| Compound | Symmetry | System | Method | Remark | Result |
|---|---|---|---|---|---|
| CrTi2HfC2N2 | Cm | Cm order with 58% unlike pairs | PET-OMat-S (machine-learned potential) | - | atomic volume 10.3 Å3/atom |
| tetragonal Zr-Ni-Al compound Zr$_{5}$Ni$_{4}$Al | No. 83 | uniaxial [110] strain of +0.8% | MACE-MPA-0 (machine-learned potential) | - | atomic volume 17.2 Å3/atom |
| tetragonal hafnium boride Hf$_{3}$B$_{2}$ | No. 127 | - | GGA-PBEsol | - | atomic volume 14.3 Å3/atom |
| monoclinic TeSe$_{2}$ | No. 5 | - | HSE06+D3(BJ) | - | computed band gap 1.01 eV |
| AuPdNiGa | Pmmm | - | GGA-PBEsol | doubtful: it relaxed to a cell whose proportions differ from the given one's by over 8% | bulk modulus 185 GPa |
| tetragonal NaAlSiS$_{4}$ | No. 82 | - | r²SCAN | - | atomic volume 23.5 Å3/atom |
| monoclinic TaAsP | No. 13 | - | r²SCAN | - | heat of formation -0.62 eV/atom |
| Au3Al | I4/mcm | - | GGA-PBEsol | - | D(E) averaged from about 0.4 eV below to about 0.4 eV above E$_{F}$ 0.260 states/eV per atom |
| trigonal praseodymium oxytelluride | No. 164 | - | MACE-MPA-0 (machine-learned potential) | - | bulk modulus 77 GPa |
| trigonal GaAlAsSb | No. 156 | - | DFT-LDA | without LO-TO splitting | highest phonon wavenumber at q = 0 (without LO–TO splitting) 361 cm-1 |
| monoclinic Pt-Li compound PtLi$_{5}$ | No. 12 | - | r²SCAN | - | Li-site bond length averaged over the 12 nearest neighbours 2.887 angstrom |
| CsRbPb2Br6 | P4/mmm | - | MACE-MPA-0+D3(BJ) (machine-learned potential) | - | heat of formation -1.52 eV/atom |